Computed values

With DFT-r2SCAN, we obtain for LiSrAuS2 (P2/c) a formation energy of -1.45 eV per atom.

Calculations on In3Ga2Bi (Pn-3m) with DFT-r2SCAN yield a formation energy of 0.08 eV per atom.

With r²SCAN+U, we obtain for PaNpO4 (R-3m) a formation energy of -3.92 eV per atom.

Calculations on CeRuIn (C2/m) with DFT-r2SCAN yield a formation energy of -0.63 eV per atom.

Calculations on LaScPd6 (P4/mmm) with DFT-r2SCAN yield a formation energy of -0.83 eV per atom.

With r²SCAN+rVV10, we obtain for Rb2NiFeS4 (Fddd) a formation energy of -0.91 eV per atom.

Calculations on LiNiPaS3 (P21/m) with DFT-r2SCAN yield a formation energy of -1.43 eV per atom.

With DFT-r2SCAN, we obtain for Eu2NiRhIn4 (Amm2) a formation energy of -0.56 eV per atom.

Calculations on Rb2EuP4O12 (I-4) with DFT-r2SCAN yield a formation energy of -2.58 eV per atom.

With DFT-r2SCAN, we obtain for La2AuIn (Fm-3m) a formation energy of -0.68 eV per atom.

With r²SCAN+rVV10, we obtain for LiEuGdTe3 (C2/m) a formation energy of -1.63 eV per atom.

Calculations on BaTiF6 (Fm-3m) with DFT-r2SCAN yield a formation energy of -3.90 eV per atom.